Computed values

We ran r2SCAN+U on NiCr2GeO6 (R3, rhombohedral) (temperature: 300) and found that its Γ_4ph/Γ_total of heat-carrying phonons at 300 K (r2SCAN+U, BTE) is 2.1 % and its MFP above which phonons contribute half of κ_L at 300 K from the Boltzmann transport equation with r²SCAN+U is 92.2 nm.
When Co6Ni9Ga (R-3m, rhombohedral) is calculated with r2SCAN, the bulk modulus B is 209 GPa.
When the (10-1) surface of MgBe4S5 (P21) is calculated with r2SCAN+rVV10, the surface formation energy is 0.71 J/m^2.
We ran r2SCAN+U on K5Cu3O4 (P21, monoclinic) and found that its elastic shear modulus is 11 GPa and its modulus of elasticity in tension is 30 GPa.
We ran r2SCAN on Pd2CuBe3 (P4/mmm) and found that its rms group velocity of electrons at the Fermi energy is 9.45 10⁵ m/s.
When Li3Cu3Mg15Ni16TaO38 (R3) is calculated with r2SCAN+U, the cell volume per atom is 9.2 Å3/atom.
We ran r2SCAN+U on potassium cuprate(III) (P4/mbm, tetragonal) and found that its lattice thermal conductivity along the a axis at 300 K from the Boltzmann transport equation with r2SCAN+U is 3.15 W/m-K, its lattice contribution to the thermal conductivity along b at 300 K (Peierls–Boltzmann equation, r2SCAN with a Hubbard U correction) is 3.15 W/m-K, its phonon thermal conductivity in the c direction at 300 K from the BTE with r2SCAN+U force constants is 31.09 W/m-K, its largest principal value of the r2SCAN+U BTE lattice thermal conductivity tensor at 300 K is 31.09 W/m-K, its MFP above which phonons contribute half of κ_L at 300 K from the Boltzmann transport equation with r²SCAN+U is 12.8 nm and its orientation-averaged κ_ph at 300 K with all elements monoisotopic (Boltzmann transport, r2SCAN with a Hubbard U correction) is 12.65 W/m-K.
We ran PBEsol on Au10Ga2Al33N35 (P3m1, trigonal) and found that its enthalpy of formation is -1.21 eV per atom.
We ran r2SCAN on Nd2Zr3O9 (P-1, triclinic) and found that its cell volume per atom is 13.3 Å3/atom.
When BaGe2As2 (P42mc, tetragonal) is calculated with HSE06, the calculated lowest direct bandgap is 0.93 eV.
We ran r2SCAN on Sr3In4Ga2As6 (P63mc, hexagonal) and found that its cell volume per atom is 27.2 Å3/atom.
When Cs2Hg2ZnSnSb4 (C222) (temperature: 300) is calculated with r2SCAN, the c-axis phonon thermal conductivity κ_ph at T = 300 K (Boltzmann transport equation, r²SCAN meta-GGA) is 0.36 W/m-K.
When Mg2AlB6 (P6/mmm) is calculated with time-dependent r2SCAN, the energy loss at the strongest EEL peak by time-dependent density functional theory is 21.1 eV.
We ran HSE06 on Mg3P2 (P-3m1) and found that its enthalpy of formation is -0.75 eV per atom. As measured, Mg3P2 (Ia-3) has a formation enthalpy of -0.962 eV/atom (298 K).
We ran r2SCAN, for the best-conducting or the mean polarisation on NaAl4W3Re4O27 (Pmc21, orthorhombic) (wavelength: 633, thickness: 10) and found that its energy ħω_pl of the lowest plasma resonance (highest-conductivity or mean polarisation) is 1.84 eV.
We ran PBEsol on Na4Pd2O (C2/c) and found that its calculated density is 4.77 g cm⁻³, its energy above the convex hull of competing phases is 79 meV atom⁻¹ and its DOS at the Fermi level is 0.22 per eV per atom.
When hexagonal GeSb2Te4 (R-3m) is calculated with r2SCAN+rVV10, the enthalpy of formation is -0.10 eV per atom. As measured, it has a formation enthalpy of -79.14 kJ/mol (layered tetradymite-like, 298 K, silver-saturated, extrapolated from 455-505 K, EMF of galvanic cells).
We ran r2SCAN on a (110)-oriented CaCdO2 surface (P4/mmm, tetragonal) and found that its ionization potential is 4.20 eV.
We ran r2SCAN on nickel dioxide (Pnnm, orthorhombic) and found that its bulk modulus B is 241 GPa.
We ran Boltzmann equation in PET-OMat, on a structure that the potential relaxed and DFT didn't on HoCo3O6 (Cmcm) (temperature: 300) and found that its off-diagonal fraction κ_OD/κ_L at 300 K (phonon Boltzmann transport, MLFF) is 1.46 %, its fraction of the scattering of heat-carrying phonons arising from four-phonon (4ph) processes at 300 K in a Boltzmann transport calculation with a machine learning interatomic potential (MLIP) is 3.3 %, its Λ at κ_cum/κ_L = 0.5 (MLP-based phonon BTE, 300 K) is 28.5 nm, its lattice thermal conductivity along the a axis at 300 K from the Boltzmann transport equation with a machine learning interatomic potential is 26.23 W/m-K, its BTE-calculated LTC along the b axis at 300 K using a machine-learning force field (MLFF) is 31.65 W/m-K and its c-axis lattice thermal conductivity at 300 K from the Boltzmann transport equation with a machine-learned potential is 11.27 W/m-K.
When ScInSnSe4 (R3m, rhombohedral) is calculated with vdW-DF3-opt2, the enthalpy of formation is -0.89 eV per atom.
We ran r2SCAN+rVV10 on In2AlSb3 (I-4m2, tetragonal) and found that its highest principal lattice thermal conductivity (LTC) at 300 K from an r2SCAN phonon BTE calculation is 13.58 W/m-K.
When LiTaOF4 (P4/n, tetragonal) is calculated with r2SCANh, the static ε_r is 8.5.
We ran r2SCAN on SrPd2Al2 (P4/nmm, tetragonal) and found that its bulk modulus B is 86 GPa.